1. hydroxylated hexagonal La2O3(0001), with 10.0 OH per nm², reaction O-H* + AlMe2Cl → O-AlMeCl* + CH4 (first ligand exchange), 1.20 nm² cell: transition-state theory on HSE06-D3(BJ)//r2SCAN+rVV10 (remark: r2SCAN+rVV10 missed its lab check on barriers; a higher saddle may lie on the way; a lower path may exist) log10[k(100 °C)/s⁻¹], starting from the adsorbed state 0.4, log10[k(200 °C)/s⁻¹], starting from the adsorbed state 2.8, log10[k(300 °C)/s⁻¹], starting from the adsorbed state 4.5, log10[k(400 °C)/s⁻¹], starting from the adsorbed state 5.6